At the HLE17 level, ZnCd5Se3Te2S (space group Pm, #6) shows an electron effective mass of 0.15 electron masses. According to LDA (VWN), CdGeBr4 (space group C2/m, #12) has an electron effective mass of 0.43 electron masses. At the r²SCAN level, BaAg2SnS3Se (space group P1) shows an electron effective mass of 0.30 electron masses. At the SCAN+rVV10 level, Cd2GeSe4 (space group I-42m, #121) shows an electron effective mass of 0.18 electron masses. According to PBEsol, NaICl2 (space group P6_3/mmc, #194) has an electron effective mass of 0.56 electron masses. At the PBEsol level, Zn2HfSiO6 (space group R3) shows an electron effective mass of 0.36 electron masses. At the HSE06 level, In2AlGaSe4 (space group P1, #1) shows an electron effective mass of 0.18 electron masses. According to r²SCAN, Cs2SnCl4Br2 (space group I4/mmm, #139) has an electron effective mass of 0.53 electron masses. At the MGGAC level, BaSrSnO4 (space group Cmc2_1, #36) shows an electron effective mass of 0.42 electron masses. At the r²SCAN level, Ba4PBr5 (space group Immm, #71) shows an electron effective mass of 0.53 electron masses. At the r²SCAN+D3(BJ) level, ordered Na0.25Li0.75N3 (space group C2/m, #12) shows an electron effective mass of 1.22 electron masses. At the rev-vdW-DF2 level, silver metaborate (space group C2/c, #15) shows an electron effective mass of 0.70 electron masses. At the PBEsol level, Ag4TeSeS6 (space group P1, #1) shows an electron effective mass of 0.50 electron masses. At the r²SCAN level, a two-dimensional crystal of Tl2HfSe3 (space group P2_1/m, #11) (2-layer-thick film) shows an electron effective mass of 0.52 electron masses. At the r²SCAN+D3(BJ)+SOC level, Hg2ZnS3 (space group Cmc2_1, #36) shows an electron effective mass of 0.08 electron masses. At the r²SCAN level, Rb2SrZn2S4 (space group C2/m) shows an electron effective mass of 0.30 electron masses. According to HSE06, Rb2CaZn2Se4 (space group C2/m, #12) has an electron effective mass of 0.23 electron masses. According to r²SCAN+D3(BJ), Al2SnBr6 (space group R3) has an electron effective mass of 1.75 electron masses. According to PBEsol, Mo2SSe2Te (space group Cm, #8) has an electron effective mass of 0.59 electron masses. According to r²SCAN, Ca6SeTe5 (space group C2/m, #12) (remark: doubtful) has an electron effective mass of 0.37 electron masses. According to r²SCAN+D3(BJ)-ATM+SOC, SnPtS4 (space group P2/m, #10) has an electron effective mass of 0.55 electron masses. According to r²SCAN+D3(BJ)+SOC, Mg2CdHgTe4 (space group P3m1, #156) has an electron effective mass of 0.10 electron masses. At the PBEsol level, Sn3GeRuP4 (space group P1, #1) (remark: doubtful) shows an electron effective mass of 0.21 electron masses. At the r²SCAN+D3(BJ) level, BaZnTiSe4 (space group P4/nbm, #125) shows an electron effective mass of 1.18 electron masses.